Relaxed structures from a DFT study of Ir on Si's site at the Frank partial of interstitial type in Si (Fd-3m)

They can include metastable forms and reference structures, such as a clean host or a free molecule. Learned potentials proposed many of the starting structures, and made any amorphous part.

The defect in the dipole's cell (IrSi623, net moment 1 μB), relaxed in r2SCAN:
624
Lattice="20.0514 -20.3168 -0.0005 20.2121 20.3168 -0.0013 0 0 15.3992" pbc="T T T"
Si 25.355 -12.398 0.013
Si 25.377 -10.055 0.041
Si 18.659 -9.752 0.021
Si 14.127 -9.15 0.015
Si 20.91 -9.002 0.032
Si 14.146 -6.76 0.046
Si 23.339 5.92 0.047
Si 25.568 6.808 0.028
Si 18.8 9.018 0.03
Si 25.582 9.198 -0.002
Si 21.048 9.772 0.011
Si 14.322 10.047 0.047
Si 14.332 12.391 0.018
Si 27.662 -9.531 0.075
Si 27.667 -7.147 0.075
Si 20.949 -6.648 0.06
Si 29.929 -6.572 0.064
Si 23.235 -5.958 0.067
Si 16.384 -5.892 0.062
Si 29.96 -4.183 0.062
Si 23.308 -3.576 0.088
Si 16.401 -3.513 0.106
Si 25.62 -2.879 0.089
Si 11.806 -2.809 0.12
Si 18.684 -2.735 0.105
Si 25.721 -0.446 0.126
Si 21.056 2.752 0.099
Si 27.874 2.991 0.092
Si 23.333 3.539 0.084
Si 16.46 3.598 0.12
Si 16.5 5.974 0.083
Si 9.776 6.55 0.118
Si 18.779 6.667 0.062
Si 12.042 7.127 0.1
Si 12.04 9.507 0.077
Si 18.741 -0.364 0.166
Si 21.025 0.379 0.15
Si 27.958 0.558 0.248
Si 14.171 2.888 0.152
Si 9.753 4.155 0.169
Si 14.183 0.469 0.267
Si 11.916 -0.296 0.425
Si 8.279 -1.335 1.481
Si 5.99 -1.135 1.612
Si 31.408 1.408 1.568
Si 33.627 -1.11 1.698
Si 5.927 1.126 1.67
Si 33.674 1.159 1.732
Si 19.706 -19.147 1.785
Si 6.381 -4.759 1.85
Si 8.501 -3.628 1.847
Si 35.751 -1.943 1.779
Si 3.812 1.953 1.763
Si 37.767 1.98 1.784
Si 22.119 16.011 1.846
Si 22.054 18.352 1.755
Si 19.902 19.157 1.783
Si 24.105 -16.065 1.882
Si 17.545 -15.994 1.869
Si 19.742 -15.204 1.877
Si 26.438 -13.257 1.938
Si 13.098 -13.174 1.892
Si 19.751 -12.872 1.91
Si 15.277 -12.21 1.908
Si 21.987 -12.145 1.922
Si 15.288 -9.855 1.936
Si 10.816 -9.554 1.907
Si 17.517 -9.005 1.949
Si 10.862 -7.178 1.898
Si 33.32 -4.73 1.896
Si 35.613 -4.25 1.882
Si 31.219 3.707 1.876
Si 6.352 4.734 1.901
Si 33.318 4.823 1.872
Si 28.844 7.253 1.914
Si 22.198 9.036 1.939
Si 28.891 9.626 1.907
Si 24.424 9.9 1.922
Si 17.702 12.15 1.919
Si 24.429 12.256 1.891
Si 19.935 12.883 1.9
Si 26.613 13.233 1.874
Si 13.248 13.259 1.939
Si 19.927 15.215 1.866
Si 28.742 -10.45 2.006
Si 22.017 -9.809 1.954
Si 24.294 -9.183 1.967
Si 31.002 -7.506 1.989
Si 24.328 -6.818 1.99
Si 17.541 -6.644 1.981
Si 26.61 -6.205 2.001
Si 12.988 -6.022 1.975
Si 19.807 -5.871 1.988
Si 26.677 -3.798 2.018
Si 12.977 -3.588 2.034
Si 19.853 -3.507 2.018
Si 28.962 -3.191 2.041
Si 22.153 -2.778 2.015
Si 15.243 -2.735 2.038
Si 22.229 -0.402 2.048
Si 17.609 2.796 2.045
Si 24.502 2.764 2.009
Si 19.899 3.529 2.021
Si 26.728 3.685 2.028
Si 19.925 5.893 1.988
Si 26.722 6.106 1.971
Si 13.11 6.195 2.029
Si 22.186 6.673 1.97
Si 15.391 6.818 2.005
Si 8.692 7.487 2.027
Si 15.411 9.181 1.973
Si 17.685 9.814 1.952
Si 10.957 10.432 1.998
Si 29.165 -0.764 2.136
Si 17.593 0.42 2.097
Si 24.536 0.361 2.054
Si 10.789 3.149 2.129
Si 13.072 3.789 2.068
Si 15.321 -0.341 2.162
Si 10.868 0.712 2.428
Si 8.809 -0.065 3.344
Si 30.95 0.184 3.489
Si 5.008 -1.922 3.56
Si 7.128 1.595 3.59
Si 20.712 -18.346 3.722
Si 32.538 -1.567 3.683
Si 2.849 -1.157 3.671
Si 36.783 -1.145 3.7
Si 2.805 1.155 3.69
Si 36.789 1.17 3.718
Si 34.645 1.953 3.657
Si 18.877 18.355 3.708
Si 20.814 -16.003 3.798
Si 23.034 -15.268 3.81
Si 16.46 -15.219 3.801
Si 23.073 -12.954 3.845
Si 16.434 -12.897 3.831
Si 18.646 -12.093 3.84
Si 11.965 -10.214 3.833
Si 9.711 -6.529 3.813
Si 5.174 -4.21 3.766
Si 9.727 -4.139 3.796
Si 32.261 -3.868 3.826
Si 7.435 3.878 3.823
Si 29.993 4.206 3.81
Si 34.503 4.248 3.794
Si 29.999 6.589 3.824
Si 32.134 7.74 3.819
Si 27.742 10.269 3.833
Si 21.048 12.114 3.828
Si 27.785 12.632 3.808
Si 23.259 12.927 3.813
Si 16.61 12.955 3.841
Si 23.218 15.248 3.776
Si 16.636 15.269 3.806
Si 18.849 16.011 3.787
Si 25.354 -12.398 3.864
Si 25.375 -10.055 3.891
Si 18.659 -9.752 3.871
Si 27.661 -9.529 3.926
Si 14.128 -9.152 3.864
Si 20.909 -9.005 3.882
Si 27.665 -7.147 3.928
Si 14.148 -6.762 3.895
Si 20.943 -6.652 3.91
Si 29.933 -6.582 3.934
Si 23.225 -5.965 3.917
Si 16.386 -5.892 3.91
Si 23.286 -3.587 3.941
Si 25.58 -2.884 3.943
Si 18.69 -2.735 3.947
Si 21.06 2.751 3.944
Si 27.946 2.859 3.91
Si 23.335 3.533 3.93
Si 23.339 5.918 3.897
Si 16.501 5.973 3.931
Si 18.78 6.666 3.911
Si 25.562 6.818 3.891
Si 12.041 7.13 3.948
Si 18.801 9.018 3.879
Si 25.579 9.205 3.857
Si 12.039 9.512 3.923
Si 21.048 9.773 3.861
Si 14.323 10.047 3.895
Si 14.333 12.391 3.86
Si 29.956 -4.191 3.955
Si 16.405 -3.513 3.953
Si 11.805 -2.81 3.97
Si 25.663 -0.459 4.002
Si 18.759 -0.364 4
Si 27.978 0.319 4.025
Si 21.053 0.378 3.972
Si 14.172 2.886 4
Si 16.46 3.598 3.968
Si 9.752 4.155 4.019
Si 9.775 6.551 3.967
Si 14.182 0.467 4.113
Si 11.916 -0.298 4.274
Si 8.274 -1.334 5.332
Si 5.983 -1.134 5.465
Si 5.923 1.126 5.522
Si 31.38 1.382 5.501
Si 35.826 -1.948 5.649
Si 33.722 -1.105 5.616
Si 33.664 1.157 5.562
Si 3.807 1.951 5.617
Si 22.047 18.354 5.605
Si 19.893 19.158 5.634
Si 19.704 -19.147 5.655
Si 24.103 -16.067 5.733
Si 17.544 -15.995 5.723
Si 19.741 -15.206 5.73
Si 13.086 -13.191 5.746
Si 10.863 -7.184 5.747
Si 6.379 -4.756 5.702
Si 33.332 -4.742 5.748
Si 35.623 -4.252 5.733
Si 8.5 -3.627 5.698
Si 37.765 1.977 5.663
Si 31.192 3.689 5.732
Si 33.312 4.801 5.732
Si 24.426 12.261 5.744
Si 19.935 12.885 5.749
Si 26.611 13.235 5.728
Si 19.927 15.217 5.716
Si 22.119 16.013 5.696
Si 26.436 -13.259 5.788
Si 19.749 -12.874 5.762
Si 15.269 -12.222 5.76
Si 21.985 -12.148 5.773
Si 15.281 -9.865 5.787
Si 22.014 -9.811 5.804
Si 10.816 -9.563 5.757
Si 24.29 -9.186 5.818
Si 17.511 -9.012 5.799
Si 31.007 -7.518 5.847
Si 24.319 -6.822 5.841
Si 17.534 -6.65 5.832
Si 12.988 -6.026 5.824
Si 19.798 -5.878 5.838
Si 26.756 3.61 5.837
Si 6.35 4.733 5.751
Si 19.924 5.891 5.837
Si 26.732 6.054 5.802
Si 22.185 6.671 5.819
Si 28.849 7.225 5.759
Si 22.197 9.035 5.789
Si 15.413 9.18 5.82
Si 28.893 9.605 5.754
Si 17.686 9.814 5.801
Si 24.421 9.905 5.778
Si 17.703 12.15 5.767
Si 13.255 13.247 5.786
Si 28.742 -10.453 5.856
Si 26.6 -6.209 5.854
Si 26.647 -3.799 5.869
Si 12.978 -3.591 5.882
Si 19.84 -3.513 5.869
Si 28.926 -3.166 5.898
Si 22.133 -2.786 5.867
Si 15.244 -2.736 5.885
Si 22.19 -0.409 5.902
Si 24.476 0.349 5.909
Si 17.599 0.419 5.935
Si 24.499 2.749 5.853
Si 17.609 2.795 5.892
Si 19.898 3.526 5.867
Si 13.073 3.788 5.915
Si 13.111 6.192 5.874
Si 15.392 6.816 5.853
Si 8.691 7.485 5.876
Si 10.959 10.423 5.852
Si 15.325 -0.342 6.005
Si 10.79 3.148 5.977
Si 28.876 -0.715 6.131
Si 10.872 0.712 6.276
Si 8.813 -0.065 7.191
Si 30.828 0.043 7.314
Si 4.996 -1.919 7.413
Si 7.133 1.595 7.436
Si 32.519 -1.599 7.527
Si 2.833 -1.158 7.528
Si 2.804 1.154 7.548
Si 34.568 1.933 7.539
Si 20.712 -18.349 7.586
Si 5.171 -4.207 7.617
Si 9.729 -4.141 7.644
Si 36.806 -1.144 7.582
Si 36.737 1.169 7.583
Si 23.214 15.252 7.628
Si 18.852 16.012 7.639
Si 18.895 18.356 7.576
Si 20.812 -16.006 7.652
Si 23.032 -15.269 7.661
Si 16.452 -15.232 7.657
Si 23.071 -12.956 7.696
Si 16.424 -12.908 7.683
Si 25.352 -12.401 7.714
Si 18.638 -12.101 7.691
Si 11.961 -10.223 7.684
Si 25.373 -10.058 7.741
Si 18.651 -9.76 7.722
Si 14.123 -9.159 7.715
Si 20.901 -9.013 7.732
Si 14.144 -6.767 7.746
Si 9.712 -6.531 7.661
Si 32.256 -3.895 7.673
Si 7.436 3.877 7.671
Si 29.964 4.172 7.673
Si 34.492 4.232 7.657
Si 23.339 5.913 7.743
Si 29.993 6.566 7.68
Si 25.572 6.793 7.726
Si 32.126 7.728 7.673
Si 18.799 9.018 7.729
Si 25.585 9.188 7.698
Si 21.046 9.773 7.711
Si 14.326 10.041 7.743
Si 27.745 10.258 7.679
Si 21.045 12.115 7.679
Si 14.34 12.384 7.71
Si 27.787 12.624 7.655
Si 23.255 12.932 7.663
Si 16.615 12.952 7.692
Si 16.641 15.267 7.658
Si 27.659 -9.535 7.776
Si 27.658 -7.152 7.778
Si 20.932 -6.661 7.761
Si 29.924 -6.584 7.777
Si 23.212 -5.976 7.769
Si 16.381 -5.896 7.761
Si 29.943 -4.187 7.794
Si 23.26 -3.599 7.794
Si 16.399 -3.517 7.803
Si 25.546 -2.895 7.8
Si 11.808 -2.811 7.818
Si 18.68 -2.738 7.799
Si 18.738 -0.366 7.85
Si 21.019 0.376 7.823
Si 21.054 2.749 7.791
Si 27.9 2.827 7.78
Si 14.172 2.887 7.849
Si 23.332 3.531 7.773
Si 16.461 3.597 7.817
Si 16.501 5.973 7.781
Si 9.776 6.549 7.816
Si 18.779 6.665 7.76
Si 12.044 7.12 7.795
Si 12.045 9.496 7.768
Si 25.537 -0.472 7.888
Si 9.753 4.153 7.868
Si 27.795 0.295 7.976
Si 14.189 0.467 7.961
Si 11.921 -0.298 8.121
Si 8.278 -1.335 9.178
Si 5.989 -1.134 9.31
Si 5.934 1.126 9.37
Si 33.545 1.131 9.445
Si 31.231 1.276 9.377
Si 19.679 -19.148 9.509
Si 6.38 -4.757 9.548
Si 8.501 -3.628 9.545
Si 35.799 -1.947 9.509
Si 33.682 -1.127 9.475
Si 3.821 1.952 9.464
Si 37.73 1.969 9.524
Si 22.116 16.013 9.55
Si 22.038 18.355 9.469
Si 19.88 19.157 9.511
Si 24.106 -16.066 9.582
Si 17.537 -16.003 9.579
Si 19.735 -15.211 9.581
Si 26.437 -13.261 9.638
Si 13.071 -13.213 9.599
Si 19.744 -12.878 9.612
Si 15.256 -12.235 9.611
Si 21.981 -12.152 9.623
Si 15.274 -9.875 9.637
Si 10.814 -9.565 9.606
Si 17.504 -9.019 9.65
Si 10.861 -7.186 9.596
Si 33.339 -4.758 9.595
Si 35.623 -4.255 9.581
Si 31.162 3.617 9.587
Si 6.352 4.732 9.6
Si 33.284 4.771 9.587
Si 28.848 7.215 9.613
Si 22.197 9.034 9.636
Si 28.893 9.598 9.605
Si 24.422 9.9 9.616
Si 17.701 12.151 9.622
Si 24.428 12.257 9.587
Si 19.933 12.885 9.602
Si 13.258 13.235 9.634
Si 26.611 13.235 9.572
Si 19.924 15.218 9.571
Si 28.742 -10.458 9.704
Si 22.009 -9.816 9.654
Si 24.286 -9.192 9.668
Si 31.014 -7.544 9.675
Si 24.312 -6.829 9.691
Si 17.527 -6.657 9.682
Si 26.593 -6.219 9.705
Si 12.987 -6.027 9.674
Si 19.791 -5.884 9.69
Si 26.628 -3.81 9.718
Si 12.978 -3.591 9.733
Si 19.828 -3.52 9.721
Si 28.913 -3.194 9.74
Si 22.115 -2.791 9.722
Si 15.243 -2.736 9.738
Si 17.608 2.795 9.743
Si 24.474 2.751 9.707
Si 19.897 3.526 9.717
Si 26.731 3.612 9.698
Si 19.924 5.891 9.686
Si 26.725 6.053 9.655
Si 13.112 6.192 9.727
Si 22.185 6.67 9.666
Si 15.392 6.817 9.704
Si 8.691 7.481 9.726
Si 15.412 9.181 9.673
Si 17.685 9.814 9.653
Si 10.962 10.405 9.69
Si 22.132 -0.413 9.762
Si 17.597 0.419 9.793
Si 24.387 0.353 9.778
Si 10.791 3.147 9.827
Si 13.074 3.787 9.766
Si 15.323 -0.342 9.859
Si 28.79 -0.742 9.974
Si 10.874 0.711 10.125
Si 8.816 -0.068 11.04
Si 5.011 -1.923 11.259
Si 30.719 -0.071 11.336
Si 7.138 1.594 11.288
Si 20.724 -18.347 11.42
Si 32.503 -1.618 11.41
Si 2.853 -1.158 11.374
Si 2.814 1.154 11.388
Si 36.684 1.164 11.438
Si 34.497 1.912 11.407
Si 18.845 18.359 11.442
Si 20.817 -16.005 11.499
Si 23.035 -15.269 11.51
Si 16.438 -15.238 11.506
Si 23.071 -12.956 11.545
Si 16.418 -12.913 11.533
Si 18.634 -12.105 11.54
Si 11.961 -10.222 11.532
Si 9.711 -6.529 11.509
Si 5.174 -4.211 11.465
Si 9.728 -4.139 11.493
Si 32.268 -3.918 11.519
Si 36.738 -1.15 11.466
Si 7.438 3.878 11.522
Si 29.964 4.149 11.532
Si 34.475 4.218 11.51
Si 29.998 6.552 11.532
Si 32.122 7.729 11.524
Si 25.58 9.198 11.543
Si 27.741 10.266 11.522
Si 21.048 12.112 11.528
Si 27.785 12.63 11.5
Si 23.259 12.926 11.51
Si 16.609 12.955 11.545
Si 23.217 15.247 11.476
Si 16.633 15.27 11.515
Si 18.843 16.013 11.493
Si 25.352 -12.404 11.563
Si 25.372 -10.062 11.59
Si 18.649 -9.763 11.571
Si 27.656 -9.542 11.625
Si 14.122 -9.158 11.564
Si 20.899 -9.015 11.582
Si 27.661 -7.164 11.624
Si 14.144 -6.766 11.596
Si 20.93 -6.664 11.611
Si 29.937 -6.641 11.6
Si 23.209 -5.978 11.619
Si 16.381 -5.896 11.612
Si 29.968 -4.275 11.588
Si 23.256 -3.603 11.644
Si 25.538 -2.896 11.649
Si 21.048 2.751 11.646
Si 27.887 2.823 11.631
Si 23.323 3.536 11.629
Si 23.335 5.918 11.595
Si 16.501 5.973 11.632
Si 18.78 6.665 11.61
Si 25.563 6.809 11.57
Si 12.043 7.125 11.648
Si 18.801 9.017 11.579
Si 12.042 9.504 11.623
Si 21.048 9.771 11.56
Si 14.323 10.046 11.597
Si 14.333 12.391 11.571
Si 16.399 -3.516 11.656
Si 11.807 -2.809 11.668
Si 18.681 -2.738 11.655
Si 25.483 -0.474 11.722
Si 18.736 -0.366 11.714
Si 21.016 0.378 11.699
Si 14.173 2.887 11.701
Si 16.461 3.598 11.668
Si 9.754 4.154 11.718
Si 9.777 6.549 11.666
Si 27.717 0.288 11.801
Si 14.187 0.468 11.814
Si 11.92 -0.296 11.973
Si 8.282 -1.335 13.029
Si 5.993 -1.135 13.161
Si 5.933 1.125 13.218
Si 19.701 -19.149 13.337
Si 33.49 1.108 13.316
Si 3.82 1.953 13.311
Si 37.759 1.975 13.336
Si 22.052 18.351 13.306
Si 19.9 19.156 13.34
Si 24.107 -16.066 13.431
Si 17.545 -15.999 13.419
Si 19.741 -15.205 13.426
Si 13.074 -13.2 13.448
Si 10.861 -7.18 13.444
Si 6.381 -4.758 13.399
Si 35.608 -4.252 13.437
Si 8.502 -3.628 13.396
Si 35.696 -1.939 13.395
Si 33.542 -1.152 13.432
Si 29.214 -0.783 13.387
Si 33.275 4.786 13.435
Si 28.846 7.236 13.449
Si 28.891 9.614 13.445
Si 24.429 12.256 13.439
Si 19.934 12.883 13.45
Si 26.612 13.233 13.422
Si 19.925 15.215 13.417
Si 22.118 16.009 13.397
Si 26.438 -13.26 13.488
Si 19.75 -12.873 13.46
Si 15.259 -12.227 13.46
Si 21.986 -12.146 13.472
Si 15.278 -9.868 13.487
Si 22.017 -9.809 13.503
Si 10.814 -9.558 13.453
Si 24.295 -9.184 13.517
Si 17.508 -9.014 13.5
Si 31.005 -7.528 13.543
Si 24.329 -6.817 13.537
Si 17.532 -6.652 13.533
Si 26.615 -6.204 13.548
Si 12.987 -6.024 13.523
Si 19.797 -5.879 13.541
Si 33.318 -4.737 13.474
Si 26.679 -3.789 13.544
Si 28.992 -3.226 13.474
Si 31.179 1.269 13.543
Si 31.157 3.634 13.46
Si 26.72 3.656 13.53
Si 6.353 4.733 13.451
Si 19.923 5.892 13.538
Si 26.722 6.084 13.495
Si 22.184 6.673 13.519
Si 22.198 9.035 13.488
Si 15.411 9.182 13.524
Si 17.685 9.814 13.502
Si 24.423 9.9 13.469
Si 10.959 10.417 13.55
Si 17.702 12.15 13.47
Si 13.247 13.252 13.496
Si 28.741 -10.457 13.555
Si 12.977 -3.589 13.583
Si 19.838 -3.514 13.575
Si 22.132 -2.785 13.578
Si 15.242 -2.735 13.589
Si 22.166 -0.407 13.632
Si 17.592 0.42 13.65
Si 17.608 2.796 13.596
Si 24.481 2.76 13.558
Si 19.897 3.528 13.572
Si 13.073 3.789 13.617
Si 13.111 6.195 13.578
Si 15.391 6.818 13.555
Si 8.692 7.482 13.576
Si 15.32 -0.341 13.712
Si 24.438 0.361 13.653
Si 10.791 3.149 13.678
Si 10.872 0.713 13.976
Si 8.813 -0.066 14.892
Si 5.01 -1.922 15.108
Si 7.133 1.594 15.139
Si 2.851 -1.159 15.219
Si 2.812 1.154 15.235
Si 34.591 1.931 15.193
Si 20.723 -18.344 15.262
Si 20.817 -16.003 15.347
Si 16.454 -15.226 15.346
Si 5.174 -4.211 15.315
Si 9.728 -4.14 15.344
Si 32.156 -1.455 15.309
Si 36.789 -1.151 15.271
Ir 30.222 0.084 15.342
Si 36.753 1.165 15.251
Si 34.498 4.231 15.338
Si 23.218 15.247 15.326
Si 18.846 16.008 15.339
Si 18.882 18.351 15.266
Si 23.036 -15.267 15.359
Si 23.074 -12.953 15.394
Si 16.43 -12.902 15.378
Si 18.644 -12.095 15.388
Si 11.964 -10.206 15.381
Si 9.711 -6.529 15.36
Si 32.265 -3.805 15.385
Si 7.437 3.877 15.372
Si 29.969 4.249 15.387
Si 29.993 6.618 15.38
Si 32.13 7.752 15.373
Si 27.744 10.264 15.374
Si 21.048 12.113 15.377
Si 27.786 12.628 15.352
Si 23.259 12.926 15.361
Si 16.609 12.954 15.392
Si 16.632 15.268 15.36
